{"compound": "the reaction cyclo[C(CHCH2)CCCHCH]* → cyclo[C(CHCH)CCCHCH]* + H* on Ru(10-15)", "method": "r2SCAN+rVV10//rev-vdW-DF2", "remark": "the same calculation in rev-vdW-DF2 missed its lab check", "intrinsic activation energy of the surface step, from the adsorbed reactant [eV]": 0.56}
{"compound": "dissociation of adsorbed N2H4 into adsorbed NH2NH and H on Cl-precovered Mo(110) (8.9 Cl atoms per nm²)", "system": "in-plane cell area 1.12 nm²", "method": "rev-vdW-DF2", "remark": "this method missed its lab check on clean surfaces' barriers; the layer rearranges into a higher form than its reference, and a lower one may exist; the barrier may be too high, as the path starts above the reactants' lowest state", "intrinsic activation energy of the surface step, from the adsorbed reactant [eV]": 1.00, "reverse reaction barrier with respect to separately adsorbed products [eV]": 1.51}